Simulation summary

When ordered InSe₀.₇₅S₀.₂₅ (P3m1, no. 156) is calculated with HSE06@PBE, the calculated largest gap near EF is 0.975 eV and the calculated HOMO-LUMO energy gap ΔEHL is 0.975 eV.
We ran WC on the (001) facet of ordered In₀.₅Ga₀.₅Bi (P4̄m2, no. 115) (4.8 Å thick) (remark: doubtful) and found that its DOS within ~0.2 eV of EF is 0.318 states/eV per atom.